hexagonal SrAs (10-10)/cuprite cuprous oxide (110) junction
functional: r²SCAN+rVV10 with HSE06 band edges
valence band discontinuity ΔE_v (positive if higher in SrAs): 1.20 eV
conduction band discontinuity ΔE_c (positive if higher in SrAs): -0.181 eV

cubic sodium sulfide (111)/cubic gallium arsenide (111)B junction
functional: r²SCAN+rVV10 with HSE06 band edges
valence band discontinuity ΔE_v (positive if higher in Na2S): -1.69 eV
conduction band discontinuity ΔE_c (positive if higher in Na2S): 0.587 eV

cubic cadmium telluride (110)/tetragonal cadmium silicon arsenide (110) junction
functional: r²SCAN+rVV10 with HSE06 band edges
valence band discontinuity ΔE_v (positive if higher in CdTe): -0.195 eV
conduction band discontinuity ΔE_c (positive if higher in CdTe): -0.357 eV

zircon-type zirconium silicate (100)/zinc-blende zinc telluride (110) junction
functional: r²SCAN+rVV10 with HSE06 band edges
valence band discontinuity ΔE_v (positive if higher in ZrSiO4): -3.84 eV
conduction band discontinuity ΔE_c (positive if higher in ZrSiO4): 0.618 eV

cubic cesium fluoride (110)/tetragonal copper gallium diselenide (101) junction
functional: r²SCAN+rVV10 with HSE06 band edges
valence band discontinuity ΔE_v (positive if higher in CsF): -2.85 eV
conduction band discontinuity ΔE_c (positive if higher in CsF): 3.13 eV

cubic sodium bromide (100)/orthorhombic potassium aurate (010) junction
functional: r²SCAN+rVV10 with HSE06 band edges
valence band discontinuity ΔE_v (positive if higher in NaBr): -2.66 eV
conduction band discontinuity ΔE_c (positive if higher in NaBr): -0.227 eV

cubic germanium (110)/tetragonal BaHfN2 (001) junction, coincidence cell 2
functional: r²SCAN+rVV10 with HSE06 band edges
valence band discontinuity ΔE_v (positive if higher in Ge): 0.456 eV
conduction band discontinuity ΔE_c (positive if higher in Ge): -1.02 eV

Fm-3m SrS(100) on F-43m GaP(110)
functional: r²SCAN+rVV10 with HSE06 band edges
valence band discontinuity ΔE_v (positive if higher in SrS): -0.387 eV
conduction band discontinuity ΔE_c (positive if higher in SrS): 0.817 eV

cubic barium sulfide (100)/tetragonal magnesium fluoride (100) junction
functional: r²SCAN+rVV10 with HSE06 band edges
valence band discontinuity ΔE_v (positive if higher in BaS): 4.68 eV
conduction band discontinuity ΔE_c (positive if higher in BaS): -1.89 eV

Pm-3m PbTiO3(110) on Fd-3m Ge(110), fit 2
functional: r²SCAN+rVV10 with HSE06 band edges
valence band discontinuity ΔE_v (positive if higher in PbTiO3): -2.65 eV
conduction band discontinuity ΔE_c (positive if higher in PbTiO3): -0.618 eV

orthorhombic germanium selenide (100)/cubic antiperovskite Ca3PN (100) junction
functional: r²SCAN+rVV10 with HSE06 band edges
valence band discontinuity ΔE_v (positive if higher in GeSe): -0.403 eV
conduction band discontinuity ΔE_c (positive if higher in GeSe): -0.690 eV

Fm-3m CaF2(111) on R-3 MgPdF6(0001)
functional: r²SCAN+rVV10 with HSE06 band edges
valence band discontinuity ΔE_v (positive if higher in CaF2): -0.0881 eV
conduction band discontinuity ΔE_c (positive if higher in CaF2): 5.17 eV